First-principles data

| Compound | Space group | System | Method | Remark | Result |
|---|---|---|---|---|---|
| Ti2Nb3N5 | C2/m | - | DFT (PBEsol) | without LO-TO splitting | top optical phonon 589 cm-1 |
| cubic Zn4MnZr | F-43m | - | DFT (LDA) | - | bulk modulus 146 GPa |
| trigonal Pd2Ge | P31m | Bi-for-Ge substitution (site 1 of 2), 1 out of 9 | r2SCAN+SOC | doubtful: it includes the strain energy of another functional's geometry | substitution energy 1.98 eV |
| 211 MAX phase AlTi2C | - | N-for-C substitution, 1 out of 8 | DFT (PBEsol) | - | substitution energy -2.26 eV |
| (11-20) trigonal TaHfCN surface | P3m1 | 4.6 Å thin film | DFT (r2SCAN) | - | surface energy 3.20 J/m2 |
| tetragonal Cd5SeTe4 | I-4m2 | neutral interstitial Cd, 30-atom supercell | DFT (r2SCAN) | - | theoretical gap between filled and empty levels 0.000 eV |
| (100) orthorhombic Zn2MgS2Se surface | Imm2 | 3.9 Å thin film | hybrid DFT (HSE06) | - | theoretical band gap 3.81 eV |
| tetragonal Cd2CaSbBr3 | P4/mmm | - | DFT (PBEsol) | - | volume 29.4 Å³/atom |
| rhombohedral indium gallium zinc oxide (InGaZnO4) | R3m | Si-for-O substitution (next to 3 Ga), 1 out of 28 | DFT (r2SCAN) | - | lattice constant a 3.325 Å; lattice constant c 26.48 Å; mean distance from the doped site to its 3 nearest neighbours 2.064 Å; change in volume per atom 3.293 % |
| hexagonal Nb2Zr3Ge3 | P63/mcm | Sn-for-Ge substitution, 1 out of 12 | MVS | - | density of states within about 0.4 eV of the Fermi level 0.538 states/eV per atom |
| (11-20) rhombohedral Ga4HgP4Se surface | R3m | 3.9 Å thin film | HISS+SOC | - | theoretical band gap 2.60 eV |
| hexagonal ScYCS | P63mc | Si-for-C substitution, 1 out of 8 | MS1 | doubtful: it includes the strain energy of another functional's geometry | substitution energy 1.46 eV |
| TaMoS3Te | P2/m | sheet, 2 layers | r2SCAN+SOC | - | density of states within about 0.2 eV of the Fermi level 0.477 states/eV per atom |
| (001) orthorhombic Au2Nb surface | Cmcm | 12.0 Å thin film | hybrid DFT (HSE06) | - | work function 4.91 eV |
| (010) orthorhombic CuSc2Se surface | Cmcm | 10.5 Å thin film | DFT (r2SCAN) | - | density of states within about 0.2 eV of the Fermi level 0.643 states/eV per atom |
| (100) tetragonal Zn2Pd5Mg surface | I4/mmm | 6.1 Å thin film | DFT (r2SCAN) | - | mean distance to the nearest neighbour 2.588 Å; distance between the film's outermost nuclei 4.317 Å; shortest distance between two atoms 2.513 Å |
| 1T-tantalum carbosulfide | - | free-standing 2D crystal, 3-layer-thick film | rVV10 | - | density of states within about 0.2 eV of the Fermi level 0.288 states/eV per atom |
| (001) orthorhombic ZnCo6Ti5 surface | Immm | 6.2 Å thin film | DFT (PBEsol) | - | surface energy 2.34 J/m2 |
| tetragonal Pt3Ir | P4/nmm | - | DFT (PBEsol) | - | density of states within about 0.2 eV of the Fermi level 1.445 states/eV per atom |
| rhombohedral SnCaNa2Br6 | R3 | Hg-for-Na substitution (site 2 of 2), 1 out of 6 | revTPSS | - | net spin moment of the cell 1 μB; largest spin moment on one atom 0.396 μB |
| orthorhombic Zn3Cd2S4Se | Imm2 | - | Stillinger-Weber (force field) | - | shear modulus (Hill average) 31.87 GPa; Young's modulus (Hill average) 83.51 GPa; Poisson's ratio (Hill average) 0.310; longitudinal speed of sound in a polycrystal 4.971 km/s; transverse speed of sound in a polycrystal 2.608 km/s; elastic Debye temperature 308.7 K |
| (110) tetragonal La2MgCa surface | P4/mmm | 5.7 Å thin film | r2SCAN+D3(BJ)-ATM | - | work function 3.07 eV |
| (100) monoclinic Ag5Pt6 surface | C2/m | 22.1 Å thin film | DFT (r2SCAN) | - | density of states within about 0.2 eV of the Fermi level 0.680 states/eV per atom |
| LaPtPdIn | P-6m2 | Ag substituting for Pt, 1 in 8 | hybrid DFT (HSE06) | - | density of states within about 0.4 eV of the Fermi level 0.410 states/eV per atom |
| monoclinic SnHfGe2O8 | C2/m | neutral O vacancy (next to 2 Ge and 1 Sn), 36 atoms per supercell, pure elements as reference | DFT (PBEsol) | - | defect formation energy 3.78 eV |
| orthorhombic Zn2MgS2Te | Imm2 | - | GLLB-SC | - | theoretical band gap 2.21 eV |
| orthorhombic HfP2S6 | Fdd2 | As-for-P substitution, 1 out of 8 | DFT (PBEsol) | - | substitution energy 1.07 eV |
| (11-20) rhombohedral CuPt3 surface | R-3m | 5.4 Å thin film | AM05 | doubtful: it includes the strain energy of another functional's geometry | surface energy 2.52 J/m2 |
| rhombohedral OsBaF6 | R-3m | Y-for-Ba substitution, 1 out of 4 | DFT (r2SCAN) | - | lattice constant a 7.352 Å; lattice constant c 7.136 Å; mean distance from the doped site to its 12 nearest neighbours 2.536 Å; change in volume per atom -5.790 % |
| tetragonal Al5RuTaTi | P4/mmm | neutral Ru vacancy, 32 atoms per supercell, pure elements as reference | DFT (PBEsol) | - | defect formation energy 1.26 eV |
| Pd2AuSi4 | R-3m | Ge substituting for Si (7-fold site), 1 in 28 | DFT (LDA) | - | density of states within about 0.4 eV of the Fermi level 0.315 states/eV per atom |
| hexagonal SnSc4C2Sb | P-6m2 | neutral Sc vacancy (site 1 of 2), 32 atoms per supercell, pure elements as reference | PET-MAD-S 1.6 (machine-learned potential) | - | defect formation energy 4.86 eV |